First-principles data

| compound | space group | case | method | total magnetisation of a 2-atom cell strained 0% in tension [Bohr magnetons] | total magnetisation of a 2-atom cell strained 1% in tension [Bohr magnetons] | total magnetisation of a 2-atom cell strained 2.5% in tension [Bohr magnetons] | total magnetisation of a 2-atom cell strained 5% in tension [Bohr magnetons] | total magnetisation of a 2-atom cell strained 6.2% in tension [Bohr magnetons] | total magnetisation of a 2-atom cell strained 7.5% in tension [Bohr magnetons] |
|---|---|---|---|---|---|---|---|---|---|
| cobalt | P6$_3$/mmc | uniaxial tension along [2$\bar{1}$$\bar{1}$0] superimposed on a constant hydrostatic pressure of 4 GPa, other stress components relaxed, stress and strain relative to the hydrostatic state | GGA-PBEsol | 3.12 | 3.12 | 3.13 | 3.15 | 3.16 | 3.18 |